Calculated properties

We ran r2SCAN+rVV10 on KNa2CeCl8 (space group P2/m) and found that its me* along a is 0.18 m_e.
When K2 Na1 Np1 O4 (space group P2/m) is calculated with r2SCAN, the me* along b is 3.5 m_e.
When Ba1 Cl8 Ga2 (space group P2/c) is calculated with r2SCAN+rVV10, the me* at 2° from c is 0.46 m_e, the me* along b is 0.65 m_e and the effective mass of conduction electrons along a direction inclined 2° to the reciprocal lattice vector a* is 1.2 m_e.
We ran r2SCAN+rVV10 on Ge1 I2 Pr2 (space group P-3m1) and found that its in-plane electron effective mass m*ab is 0.21 m_e and its effective mass of electrons along the crystallographic c axis is 1.2 m_e.